Calculated properties

* bare molybdenum(110), reaction [C5H14NSi]* + TaCl5 → Cl* + [C5H14NSi]TaCl4* at a full inhibitor layer of (dimethylamino)trimethylsilane (bound by SiMe3(NMe2) → SiC5H14N* + ½ H2; 2.0 per nm²), in-plane cell area 1.54 nm²: optB88-vdW//r2SCAN+rVV10 (remark: not checked against measurements) reaction energy to the adsorbed products, relative to the separated reactants -2.61 eV
* CH₃CH₂CH₃* dissociation to CH₃CH₂CH₂* + H* at the (0001) surface of ruthenium: r2SCAN+rVV10//rev-vdW-DF2 (remark: not checked against measurements) ΔEr (each adsorbed species calculated separately) -0.40 eV